Calculated properties

diamond cubic Si (space group Fd-3m), In on Si's site, charge 0, spin 1/2, about Cs symmetry, nucleus: Si with 4 Si at 2.33 to 2.36 Å, 2.33 Å from the atom with the most spin
functional: DD-PBE0 on HSE06 geometries
remark: the cell is far too small for this state; the isotropic part lacks core polarization
²⁹Si isotropic hf coupling (Axx + Ayy + Azz)/3: 3.02 MHz
b(²⁹Si) (A∥ = a + 2b): -2.10 MHz

beta-silicon nitride, interstitial Fe, charge 0, spin 1, about S6 symmetry, nucleus: Si with 4 N at 1.73 to 1.75 Å, 2.77 Å from the atom with the most spin, mean of 6 alike
functional: hybrid DFT (HSE06)
remark: the isotropic part lacks core polarization
²⁹Si isotropic hf coupling (Axx + Ayy + Azz)/3: 1.57 MHz
b(²⁹Si) (A∥ = a + 2b): -0.47 MHz

4H-silicon carbide, O dopant on a C site next to a vacant Si site, 4H polytype, charge -1, spin 1/2, on the hexagonal site of C and the quasi-cubic site of Si, about C1 symmetry, nucleus: Si with 4 C at 1.83 to 1.91 Å, 1.83 Å from the atom with the most spin
functional: hybrid DFT (HSE06)
remark: the isotropic part lacks core polarization
²⁹Si isotropic hf coupling (Axx + Ayy + Azz)/3: 32.0 MHz
b(²⁹Si) (A∥ = a + 2b): 0.62 MHz

low quartz (silica), Sn dopant on a Si site next to the O self-interstitial, charge +1, spin 1/2, about C1 symmetry, nucleus: Si with 4 O at 1.60 to 1.62 Å, 3.5 Å from the atom with the most spin
functional: hybrid DFT (HSE06)
remark: the isotropic part lacks core polarization
²⁹Si isotropic hf coupling (Axx + Ayy + Azz)/3: 0.61 MHz
b(²⁹Si) (A∥ = a + 2b): -0.30 MHz